Calculations on the Ge–S complex ($\mathrm{Ge_{C}}$–$\mathrm{S_{C}}$) in cubic C (space group Fd-3m, no. 227) (charge -1, spin 1/2, about Cs symmetry, nucleus: C with 4 C at 1.51 to 1.55 Å, 5.3 Å from the atom with the most spin, mean of 2 alike) with HSE06 yield an isotropic ¹³C hyperfine coupling a of 19.1 MHz, an axial ¹³C hyperfine coupling b (A∥ = a + 2b) of 1.03 MHz, a net spin on the atom (in its Voronoi cell) of 0.011 electrons, a net s spin on the atom (in its PAW sphere) of 0.003 electrons and a net p spin on the atom (in its PAW sphere) of 0.005 electrons. Calculations on Si on C's site next to interstitial O in 4H-SiC (space group P63mc) (4H polytype, charge -1, spin 1/2, on the hexagonal site of C, about Cs symmetry, nucleus: C with 4 Si at 1.88 to 1.89 Å, 3.22 Å from the atom with the most spin) with PBEsol on HSE06 geometries (remark: this charge is never the stable one) yield an isotropic ¹³C hyperfine coupling a of 26.9 MHz, an axial ¹³C hyperfine coupling b (A∥ = a + 2b) of 4.09 MHz and a net spin on the atom (in its Voronoi cell) of 0.047 electrons.